Calculations on Al₄SeS₅ (Cm) with PBEsol+D3 (remark: doubtful: it includes the strain energy of another functional's geometry) yield an enthalpy of mixing ΔH_mix from the P3m1 end members Al₂Se₃ and Al₂S₃ of 1.635 meV/atom.